{"formula": "tetragonal AgIn3Nd", "sg": "I4mm", "xc": "PBEsol+U", "magnetic moment [μB/atom]": 0.62}